Calculated properties

Task: estimate the HSE06 result for a RuRh$_4$Pt$_4$(100) slab (I4/mmm, no. 139) (4.1 Å thin film).
Answer: work function φ 4.51 eV